Computed values

formula  space group  case  functional  result
SrB2C4  Cmcm  -  r²SCAN  cell volume per atom 12.3 Å³/atom
AlCo$_{2}$MgSe$_{4}$  I$\bar{4}$  -  r²SCAN  computed smallest direct gap 0.55 eV
Ag$_{2}$Na$_{2}$KF$_{5}$  R3m  -  r2SCAN+U  heat of formation -2.22 eV/atom
MnMgO$_{2}$  R$\bar{3}$m  -  PBE  heat of formation -1.95 eV/atom
anti-PbCl2-type Cs$_{2}$Se  -  -  r2SCAN+rVV10  heat of formation -1.32 eV/atom
FeCaGeO$_{5}$  C2/c  -  r²SCAN  magnetic moment per atom 0.00 Bohr magnetons per atom
Ir$_{2}$Si  Pnma  compare: mixture  LDA  V$_{0}$ (LDA) 13.14 Å³/atom; E$_{f}$ (LDA) -0.505 eV/atom
Na4NiO4  P42/nmc  -  r²SCAN  heat of formation -1.26 eV/atom
LiKTe  P4/nmm  -  r²SCAN  calculated density 3.20 g cm⁻³; decomposition energy (negative if stable) -57 meV atom⁻¹; cohesive energy (E$_{coh}$) 2.83 eV/atom
CaTi2O5  Pmmn  -  r²SCAN  calculated density 3.49 g cm⁻³; decomposition energy (negative if stable) 17 meV atom⁻¹; cohesive energy (E$_{coh}$) 6.59 eV/atom
Al$_{5}$Mn$_{8}$Ta$_{3}$  Pm$\bar{3}$m  -  r²SCAN  largest atom-resolved magnetic moment 3.16 μB; magnetization 1.07 T; abs((N_↑ − N_↓)/(N_↑ + N_↓)) at E$_{F}$ 19 %; energy by which FM order is favored over the best competing order 93 meV per magnetic atom
FeCsO$_{2}$  Ima2  -  r2SCAN+U  calculated density 4.89 g cm⁻³